Computed values

r²SCAN+rVV10 predicts that InGaAlSb3 (#38) has a DOS near E_F (about ±0.4 eV) of 0.315 states/eV per atom.

PBEsol gives the (11-20) surface of Sc4Ag2CuAl (R-3m) (9.5 Å film) a calculated E_g of 0.0 eV.

HISS gives the (111) surface of L12 TaRh3 (13.3 Å thick film) a calculated E_g of 0.0 eV.

HSE06 gives hafnium replacing bismuth in SrBi2O6 (#162) (1-in-6 replacement) (remark: doubtful: it includes the strain energy of another functional's geometry) a substitutional energy of -5.5 eV.

r2SCAN gives iodine replacing selenium (next to 1 Hf and 2 Ti) in a sheet of HfTi2VSe8 (1-in-16 replacement) (remark: doubtful: the k-mesh, or the interpolation on it, may be too coarse) a work function of 5.8 eV.

PBEsol predicts that yttrium replacing Cm in CmO2 (#225) (1-in-8 replacement) has an a of 5.341 angstrom, an average of the 8 shortest interatomic distances from the doping site of 2.345 angstrom and a change in cell volume per atom of -0.942 %.

MACE-MPA-0 (machine-learned potential) gives the (001) surface of Zr2Zn3 (#63) (4.2 Å thick film) a γ_surf of 1.3 J/m2.

r2SCAN gives a neutral nitrogen interstitial defect in Sc2HfIr9 (#123) (24-atom host supercell) a DOS near E_F (about ±0.4 eV) of 0.661 states/eV per atom.

OFR2 gives Ta2W4PS9Se2 (#1) (middle dopant pair) a DOS near E_F (about ±0.4 eV) of 0.418 states/eV per atom.

HSE06 gives the (10-10) surface of Y2PdAs2 (#186) (14.7 Å thick film) a DOS near E_F (about ±0.2 eV) of 0.151 states/eV per atom.

PBEsol predicts that EuCuOSe (P4/nmm) has a DOS near E_F (about ±0.2 eV) of 1.558 states/eV per atom, a spin polarisation in the vicinity of the Fermi level of 86.40 % and a largest local magnetic moment (spin contribution) of 6.197 μB.

HSE06 predicts that the (111) surface of Cs2CeI6 (#225) (20.3 Å thick film) has an E_vac − E_CBM of 4.5 eV.

SevenNet-l3i5 (machine-learned potential) gives LuTi7Co8 (Fd-3m) (far pair) an E_int of the pair (< 0 for attraction) of 0.261 eV.

OFR2 gives a neutral missing aluminum atom (site 2 of 3) in Sr2Pt3AgAl4 (#115) (30-atom host supercell) a DOS near E_F (about ±0.4 eV) of 0.507 states/eV per atom.

PET-OMat-S (machine-learned potential) gives zirconium replacing tantalum (3-fold site) in Ta2NbN3 (#174) (1-in-12 replacement) a substitutional energy of -0.6 eV.

PBEsol predicts that Y3PS2 (#164) has a volume of 21 A^3/atom.